First-principles data

Crystal  Symmetry  Case  Theory  Remark  Result
CdMnTe₂(10-10) surface  #164  14.7-Å-thick slab  DFT-PBE  not the ground state  mean distance to the nearest neighbour 2.907 Å; distance between the film's outermost nuclei 13.58 Å; shortest distance between two atoms 2.804 Å
BiSbI6  R3  sheet, 2 layers  PBE+D3(BJ)  -  mean distance to the nearest neighbour 3.044 Å; height between the outermost atoms 10.48 Å; mean spacing of the layers 6.882 Å
Sb₂SeTe₂  #6  two-dimensional crystal, layer number N = 1  PBE+D3(BJ)  -  mean distance to the nearest neighbour 2.930 Å; height between the outermost atoms 7.341 Å; lattice constant a 4.163 Å; lattice constant b 7.203 Å
FeW₃(110) surface  #225  6.5-Å-thick slab  DFT-PBEsol  -  mean distance to the nearest neighbour 2.601 Å; distance between the film's outermost nuclei 4.287 Å; shortest distance between two atoms 2.570 Å
ordered In₀.₆Ga₀.₄(100) surface  #139  6.9-Å-thick slab  DFT-PBE  -  mean distance to the nearest neighbour 3.023 Å; distance between the film's outermost nuclei 5.182 Å; shortest distance between two atoms 2.699 Å
In2AlP2As  P3m1  (11-20) surface, 6.2 Å film  DFT-PBE  -  mean distance to the nearest neighbour 2.477 Å; distance between the film's outermost nuclei 4.961 Å; shortest distance between two atoms 2.331 Å
W₄S₃O₅  #8  two-dimensional crystal, 2 ML  PBE+D3(BJ)  -  mean distance to the nearest neighbour 2.125 Å; height between the outermost atoms 9.259 Å; mean spacing of the layers 5.860 Å
InBP₂(11-20) surface  #160  5.4-Å-thick slab  DFT-PBEsol  -  mean distance to the nearest neighbour 2.072 Å; distance between the film's outermost nuclei 4.341 Å; shortest distance between two atoms 1.903 Å
rutile titanium dioxide(110) surface  -  9.7-Å-thick slab  DFT-PBEsol  -  mean distance to the nearest neighbour 1.886 Å; distance between the film's outermost nuclei 8.938 Å; shortest distance between two atoms 1.829 Å
B19 WIr(100) surface  #51  4.4-Å-thick slab  DFT-r2SCAN  -  mean distance to the nearest neighbour 2.585 Å; distance between the film's outermost nuclei 2.130 Å; shortest distance between two atoms 2.582 Å
ordered GaSe₀.₈₇₅S₀.₁₂₅  #8  two-dimensional crystal, layer number N = 1  PBE+D3(BJ)  -  mean distance to the nearest neighbour 2.446 Å; height between the outermost atoms 4.860 Å; lattice constant a 7.513 Å
PtPdSi₂(010) surface  #31  11.1-Å-thick slab  DFT-r2SCAN  -  mean distance to the nearest neighbour 2.410 Å; distance between the film's outermost nuclei 10.07 Å; shortest distance between two atoms 2.373 Å
FeNiB₂(010) surface  #38  8.4-Å-thick slab  DFT (LDA)  -  mean distance to the nearest neighbour 1.910 Å; distance between the film's outermost nuclei 6.987 Å; shortest distance between two atoms 1.750 Å
rocksalt gallium nitride(001) surface  -  8.5-Å-thick slab  DFT-PBE  -  mean distance to the nearest neighbour 2.109 Å; distance between the film's outermost nuclei 6.421 Å; shortest distance between two atoms 2.090 Å
titanium disilicide  -  thin film exposing the (001) face, approx. thickness 9 Å, Hf instead of the outermost Ti  DFT-PBE  -  mean distance to the nearest neighbour 2.585 Å; height between the outermost atoms 6.775 Å; distance from a replaced site to the nearest atom of the rest of the film 2.707 Å
full-Heusler LiPd₂Ge(110) surface  -  6.4-Å-thick slab  DFT-r2SCAN  -  mean distance to the nearest neighbour 2.531 Å; distance between the film's outermost nuclei 5.115 Å; shortest distance between two atoms 2.419 Å
Hf₃SeS₄Te  -  two-dimensional crystal  DFT-PBE  -  mean distance to the nearest neighbour 2.600 Å; height between the outermost atoms 3.505 Å; lattice constant a 6.441 Å; lattice constant b 11.14 Å; mean distance from Se to its 3 nearest neighbours 2.689 Å; mean distance from S to its 3 nearest neighbours 2.548 Å
FeRh₂Ni(11-20) surface  #187  5.2-Å-thick slab  DFT-PBEsol  doubtful  mean distance to the nearest neighbour 2.369 Å; distance between the film's outermost nuclei 3.940 Å; shortest distance between two atoms 2.270 Å
Cd2PI  P3m1  (11-20) surface, 8.7 Å film  DFT-PBEsol  -  mean distance to the nearest neighbour 2.564 Å; distance between the film's outermost nuclei 7.277 Å; shortest distance between two atoms 2.424 Å
Ta₂CS(11-20) surface  #166  14.6-Å-thick slab  DFT-PBEsol  -  mean distance to the nearest neighbour 2.252 Å; distance between the film's outermost nuclei 13.16 Å; shortest distance between two atoms 2.086 Å
TeSe₅(100) surface  #5  10.5-Å-thick slab  DFT-PBEsol  -  mean distance to the nearest neighbour 2.470 Å; distance between the film's outermost nuclei 9.476 Å; shortest distance between two atoms 2.366 Å
ordered Hf₀.₅Ti₀.₅O₂(001) surface  #12  12.9-Å-thick slab  DFT-PBEsol  -  mean distance to the nearest neighbour 1.895 Å; distance between the film's outermost nuclei 11.23 Å; shortest distance between two atoms 1.786 Å
IrPt₄(001) surface  #87  7.9-Å-thick slab  DFT-PBE  -  mean distance to the nearest neighbour 2.710 Å; distance between the film's outermost nuclei 5.830 Å; shortest distance between two atoms 2.683 Å
aluminum monoxycarbide(11-20) surface  #187  6.9-Å-thick slab  DFT-PBEsol  -  mean distance to the nearest neighbour 1.925 Å; distance between the film's outermost nuclei 5.573 Å; shortest distance between two atoms 1.879 Å